Computed values

S on Si's site next to interstitial Cl in diamond cubic Si (Fd-3m) (charge 0, spin 1/2, about Cs symmetry, nucleus: Si with 4 Si at 2.35 to 2.36 Å, 5.61 Å from the atom with the most spin, mean of 2 alike) was studied in r2SCAN on HSE06 geometries (remark: the isotropic part lacks core polarization), where its A_iso(²⁹Si) equals -35.6 MHz and its anisotropic part b of the silicon-29 hyperfine interaction (where A∥ = a + 2b) equals -1.90 MHz.